First-principles data

With DFT-r2SCAN, we obtain for hydrogen in an interstitial position next to fluorine substituting for oxygen (Hᵢ–F_O) in o-HfO₂ in Pca2₁ (charge 0, at a 3-fold site of O, C1 symmetry, local vibrational mode: the 3rd highest of 3) a kinetic energy distribution (KED) fraction for the H atom in the defect of 0.90, a normalized kinetic energy distribution (KED) weight in the mode for a neighboring O atom 2.19 Å away from the defect's H of 0.04 and a normalized kinetic energy distribution (KED) weight in the mode for a neighboring O atom 2.25 Å away from the defect's H of 0.03. With ωB97X-D3(BJ), we obtain for gaseous ReOF5⁻ (doublet, anion of: pentafluorooxorhenium) a zero point energy (ZPE) of 0.392 eV, a lowest harmonic wavenumber ν̃_min of 156 cm-1 and a maximum harmonic wavenumber ν̃_max of 1086 cm-1. With a collision-limit estimate on CCSD(T)//PBE0-D3(BJ), we obtain for the gas-phase reaction MoCl5(NCO) → MoCl5 + NCO (remark: not checked against measurements) a common logarithm of an upper bound on the high-pressure-limit rate constant in s⁻¹ at 200 °C of 2.1, a common logarithm of an upper bound on the high-pressure-limit rate constant in s⁻¹ at 300 °C of 5.0 and a common logarithm of an upper bound on the high-pressure-limit rate constant in s⁻¹ at 400 °C of 7.1. Calculations on an In atom (bonded to 5 O at 2.07 to 2.21 Å) in amorphous InGaZnO_x (In/Ga/Zn molar ratio 2/1/1) (defect-free, melt-quenched sample 2) with LAK on r2SCAN geometries (remark: such values missed their lab check, which had only other elements; a learned potential made the glass) yield a C_Q(¹¹⁵In) of -202 MHz.